We ran transition-state theory with Eckart tunneling on ωB97M-V//ωB97X-D3(BJ) on the gas-phase protolysis Mo(CH2CHCH2)Cp(CO)2 + N2H4 → Mo(NH2NH)Cp(CO)2 + CH3CHCH2 (remark: this method missed its lab check on rates) and found that its log10 P_rxn (per collision, T = 100 °C, high-pressure limit) is -21.3, its log10 P_rxn (per collision, T = 200 °C, high-pressure limit) is -17.9, its log10 P_rxn (per collision, T = 300 °C, high-pressure limit) is -15.7 and its log10 P_rxn (per collision, T = 400 °C, high-pressure limit) is -14.1.

We ran r2SCAN+rVV10 on the reaction Si-O + H2O → Si-OH + H-O of one molecule with one Si-O bond in amorphous-phase Al2SiO5 (one representative site: d(Si–O) = 1.66 Å, attacked Si neighbors 4 O, leaving O neighbors 1 Si + 2 Al, ∠Si–O–X = 106°, 116° from this bond) (remark: not checked against measurements; a learned potential made the glass; other bonds change too; the search is unsure in glasses with a metal) and found that its E(pre-reaction complex) − E(empty glass) − E(free molecule) is -0.97 eV.

When gaseous SiBr3Cl (10 Pa in 100 Pa of N2) is calculated with unimolecular rate theory on PBE0-D3(BJ) (remark: the same calculation in ωB97M-V missed its lab check on main-group rates), the log10(k_max / s⁻¹) for total one-step unimolecular decomposition at 100 °C, with k_max an upper bound is -33.3, the log10(k_max / s⁻¹) for total one-step unimolecular decomposition at 200 °C, with k_max an upper bound is -23.0, the log10(k_max / s⁻¹) for total one-step unimolecular decomposition at 300 °C, with k_max an upper bound is -16.6 and the log10(k_max / s⁻¹) for total one-step unimolecular decomposition at 400 °C, with k_max an upper bound is -12.1.

When MgCp2 adsorbed on bare Ru(0001) (molecularly adsorbed at 0.99 per nm²) is calculated with rev-vdW-DF2 (remark: the same calculation in r2SCAN+rVV10 missed its lab check; partly dissociated, with a bond stretched by over 18%), the adsorption energy, negative when adsorption is favourable is -2.58 eV.

We ran r2SCAN+rVV10 on a free-standing (-101) slab of monoclinic (P21/c) Hf0.5Zr0.5O2 with 8 cation layers (cations ordered in alternating Hf and Zr planes, 4 H2O per surface, in-plane cell area 35 Å²) (remark: not checked against measurements) and found that its CN_eff (cation layer 1 from the surface, two-face average) is 6.6, its CN_eff (cation layer 2 from the surface, two-face average) is 6.7, its CN_eff (cation layer 3 from the surface, two-face average) is 6.7 and its CN_eff (cation layer 4 from the surface, two-face average) is 6.7.

When a surface Hf atom (bonded to 6 O, and to Cl of the adsorbate; 1.2 Å below the adsorbate-free surface's top heavy atom; one of 2 alike) beside the adsorbed product of the step HfCl3* → HfCl2* + Cl* (earlier: HfCl4 dissociates at its bond to Cl) on bare m-HfO2(-111) surface (at a coverage of 0.76/nm²) is calculated with HSE06 ΔSCF on r2SCAN+rVV10 geometries (remark: its lab check passed, but had no case like this; its calibration, in a metal, may not carry over; the product may have lower forms; less sure for a transition metal in a compound), the Hf 4f7/2 core-level binding energy (CLBE, from the surface's pre-adsorption vacuum level, aligned to one measured peak) is 21.72 eV.

When anatase TiO2 with 1 N for O and 1 F for O in 16 formula units (lowest arrangement found, stress-free, space group Pmm2) is calculated with HSE06 on r2SCAN+rVV10 geometries (remark: not checked against measurements), the calculated band-gap energy is 3.2 eV.

We ran optB88-vdW//rev-vdW-DF2 on the Langmuir–Hinshelwood step CH3OH* + Cl* → CH3O* + HCl* on the (111) surface of Ir precovered with 7.8 Cl per nm² (A = 1.03 nm²) (remark: not checked against measurements; the layer rearranges into a higher form than its reference, and a lower one may exist; the search may have missed a lower arrangement of the layer) and found that its ΔE of reaction with adsorbates at infinite separation is 0.98 eV.